Calculated properties

compound & symmetry & case & method & result \\
\hline
TaNbRu$_4$Co$_2$ & I4/mmm, tetragonal & - & DFT (r2SCAN) & lowest ω$_{opt}$(Γ) (< 0 if imaginary) 73.35 cm-1 \\
Li3LaBi2 & P-3m1 & - & DFT (LDA) & lowest ω$_{opt}$(Γ) (< 0 if imaginary) 65.46 cm-1 \\
CuZn$_2$AlSe$_4$ & I-42m, tetragonal & - & DFT-PBEsol & lowest ω$_{opt}$(Γ) (< 0 if imaginary) 65.29 cm-1 \\
Li$_2$LaGaO$_4$ & I-42m, tetragonal & - & r2SCAN+D3(BJ)-ATM & lowest ω$_{opt}$(Γ) (< 0 if imaginary) 168.7 cm-1; average electronic part of the relative permittivity 3.765; static refractive index n(0) averaged over directions 1.940; birefringence (n$_e$ − n$_o$) 0.016 \\
Mg$_2$HgZn$_2$Se$_5$ & R3m, rhombohedral & +1% uniaxial strain parallel to [11-20] & hybrid DFT (HSE06) & lowest ω$_{opt}$(Γ) (< 0 if imaginary) 23.93 cm-1 \\
Sn2NiF6 & P-3 & - & BEEF-vdW & lowest ω$_{opt}$(Γ) (< 0 if imaginary) 71.25 cm-1 \\
TiMoSi2C4 & P3m1 & - & PET-OMat-S (machine-learned potential) & lowest ω$_{opt}$(Γ) (< 0 if imaginary) 83.97 cm-1 \\
ZrSn2O6 & P-31m & - & vdW-DF3-opt1 & lowest ω$_{opt}$(Γ) (< 0 if imaginary) 96.37 cm-1 \\